DFT results

At the LC-ωPBE level, Hf2Pt2GaBi [#8] (remark: doubtful: it includes the strain energy of another functional's geometry) shows an energy relative to the I-42d order of -197.0 meV/atom. At the RPA@r2SCAN level, Al2PAs [P-4m2] shows an energy relative to the I-42d order of 3.933 meV/atom. At the DFT (r2SCAN) level, InAlBi2 [#8] (remark: doubtful: it includes the strain energy of another functional's geometry) shows an energy relative to the I-42d order of 13.55 meV/atom. According to DFT (PBEsol), ZnSnAs2 [#38] has an energy relative to the I-42d order of 40.24 meV/atom. According to SCAN, CuAsN2 [#5] (remark: doubtful: it includes the strain energy of another functional's geometry) has an energy relative to the I-42d order of 125.9 meV/atom. According to MACE-MPA-0 (machine-learned potential), AgGaSe2 [#31] has an energy relative to the I-42d order of 80.89 meV/atom. At the MS1 level, LiAlO2 [#122] (I-4-ordered) (remark: doubtful: it includes the strain energy of another functional's geometry) shows an energy relative to the I-42d order of 0.001 meV/atom. At the rSCAN level, CuAlS2 [#31] (remark: doubtful: it includes the strain energy of another functional's geometry) shows an energy relative to the I-42d order of 102.2 meV/atom. At the MACE-MPA-0 (machine-learned potential) level, Ga2GeTe [#43] (I-4-ordered) shows an energy relative to the I-42d order of 0.000 meV/atom. According to hybrid DFT (HSE06), Ga2SiSe [#8] (remark: doubtful: it includes the strain energy of another functional's geometry) has an energy relative to the I-42d order of 56.94 meV/atom. According to SevenNet-0 (machine-learned potential), Al2PSb [#43] (I-4-ordered) has an energy relative to the I-42d order of 0.000 meV/atom. At the DFT (r2SCAN) level, AgInTe2 [#115] shows an energy relative to the I-42d order of 9.722 meV/atom. At the SevenNet-l3i5 (machine-learned potential) level, Mg2STe [#115] shows an energy relative to the I-42d order of 12.39 meV/atom. At the optB86b-vdW level, MgHgTe2 [Amm2] (remark: doubtful: it includes the strain energy of another functional's geometry) shows an energy relative to the I-42d order of -2.529 meV/atom. According to DFT (r2SCAN), MgZnSe2 [#25] has an energy relative to the I-42d order of 4.337 meV/atom. According to DFT (PBEsol), AgAlS2 [#39] has an energy relative to the I-42d order of 62.87 meV/atom.